{"compound": "anhydrous carnotite (KUVO₆)", "method": "HSE", "theoretical smallest direct gap [eV]": 3.88, "theoretical band gap in the presence of spin-orbit coupling [eV]": 3.61, "theoretical spin-orbit-corrected direct band-gap energy [eV]": 3.61}
{"compound": "Na₃Ca₂BiO₆", "space_group": "Fddd, orthorhombic", "method": "r²SCAN", "theoretical smallest direct gap [eV]": 2.44, "theoretical band gap in the presence of spin-orbit coupling [eV]": 2.33}
{"compound": "Mg₆Sb₂PN", "space_group": "Fm-3m, cubic", "method": "r²SCAN", "theoretical smallest direct gap [eV]": 1.10, "theoretical band gap in the presence of spin-orbit coupling [eV]": 0.96}
{"compound": "Cd₃SnS₂F₆", "space_group": "C2/m, monoclinic", "method": "HSE", "theoretical smallest direct gap [eV]": 3.02, "theoretical band gap in the presence of spin-orbit coupling [eV]": 3.02, "theoretical spin-orbit-corrected direct band-gap energy [eV]": 3.02}